Computed values

formula & space group & method & remark & energy of mixing from KSbO2 and NaSbO2 in the C2/c structure [meV/atom] \\
\hline
KNaSb$_2$O$_4$ & C2, monoclinic & r2SCAN+D3(BJ)-ATM & doubtful: it includes the strain energy of another functional's geometry & 19.14 \\